When MgGa2Te4 in Fmm2 is calculated with DFT-PBEsol, the volume per atom is 31 A^3/atom.
When Li$_2$CuAsS$_4$ in I$\bar{4}$2m is calculated with DFT-PBEsol, the formation energy is -0.6 eV/atom.
We ran DFT-r2SCAN on RuPd$_2$Si$_4$ in R$\bar{3}$m and found that its crystallographic density D$_x$ is 6.542 g cm⁻³, its average distance from each atom to its closest neighbor is 2.443 Å, its a is 3.704 Å, its lattice parameter c is 27.31 Å and its Pd-site bond length averaged over the 8 nearest neighbours is 2.558 Å.
We ran DFT-PBEsol on Cs2MoI3Br3 in P-3m1 and found that its magnetization M is 0.2 μ_B/atom.
We ran r2SCAN+rVV10 on W2VSnS8 in P3m1 and found that its computed energy band gap is 0.0 eV.
When In$_2$Al$_2$PAs$_3$ in Cmm2 (+1.5% biaxial strain in the (001) plane) is calculated with DFT-r2SCAN, the volume per atom is 25 A^3/atom.
When LaAlF$_6$ in Fm$\bar{3}$m (-2% uniaxial strain along [110]) is calculated with DFT-PBEsol, the volume per atom is 18 A^3/atom.
We ran DFT-HSE06 on rock salt SrO in Fm$\bar{3}$m (+1% biaxial strain in the (110) plane) (remark: doubtful) and found that its electron band mass is 0.51 m_0. Experiment gives unstrained SrO (Fm-3m) an electron mass of 0.77 m_e (polaron, Hall mobility).
When Co$_3$Pt$_2$Al$_3$ in R$\bar{3}$m is calculated with r2SCAN+rVV10 (remark: doubtful: it includes the strain energy of another functional's geometry), the formation energy is -0.4 eV/atom.
When HfCr4Al3 in P4/mmm is calculated with DFT-PBEsol, the v$_t$ (polycrystal) is 3.600 km/s and the Debye temperature Θ$_D$ from the average sound velocity is 488.6 K.
When Rh$_4$NiPtAl$_6$ in C2/m is calculated with DFT-PBEsol, the formation energy is -1.0 eV/atom.
We ran DFT-PBEsol on MnAu$_3$Ga in P2$_1$/m (no spin) and found that its a is 4.776 Å, its unit-cell parameter b is 4.470 Å, its lattice parameter c is 7.514 Å, its crystallographic density D$_x$ is 15.47 g cm⁻³ and its average distance from each atom to its closest neighbor is 2.662 Å.
When CuRhF$_6$ in R$\bar{3}$ is calculated with DFT-HSE06, the highest spin moment of any atom is 1.092 μ_B.
We ran DFT-HSE06 on MgZn$_2$HgSe$_4$ in Aem2 and found that its crystallographic density D$_x$ is 5.498 g cm⁻³, its average distance from each atom to its closest neighbor is 2.505 Å, its a is 8.347 Å, its unit-cell parameter b is 8.325 Å and its lattice parameter c is 11.68 Å.
We ran DFT-r2SCAN on Zr$_2$TiWSi$_4$ in Pm and found that its DOS within ~0.2 eV of E$_F$ is 0.475 states/eV per atom.
We ran DFT-r2SCAN on Fe$_3$Co$_2$ in C2/c and found that its Fe-site bond length averaged over the 12 nearest neighbours is 2.408 Å.
When Ta$_2$W$_4$Mo in R$\bar{3}$m (-2.4% uniaxial strain along [0001]) is calculated with SCAN+rVV10, the DOS within ~0.2 eV of E$_F$ is 0.395 states/eV per atom.
We ran PET-OMAD-S (machine-learned potential) on a two-dimensional structure of HfSn$_2$S$_6$ and found that its formation energy is -0.8 eV/atom.
We ran BEEF-vdW on WReS$_2$Te$_2$ in Cm (at 6 GPa) and found that its DOS within ~0.4 eV of E$_F$ is 0.226 states/eV per atom.
When SrSnSb$_2$O$_8$ in C2/m is calculated with DFT-PBEsol (remark: doubtful), the harmonic mean of the directional hole effective masses is 2.689 m_0.
When Ti$_2$Co in I4/mmm (+1.2% uniaxial strain along [110]) is calculated with DFT-PBEsol, the average strain perpendicular to the loading direction is -0.383 %.
We ran DFT-PBEsol on TiRu$_6$Si$_5$ in Cmmm (-1% uniaxial strain along [010]) and found that its computed energy band gap is 0.0 eV.
When ordered In$_{0.6}$Sc$_{0.4}$N in C2/m (+3% uniaxial strain along [001], other dimensions held) is calculated with DFT (LDA), the electron band mass is 0.16 m_0.
When perovskite ScVO$_3$ (+0.5% uniaxial strain along [010]) is calculated with DFT-HSE06, the highest spin moment of any atom is 1.615 μ_B.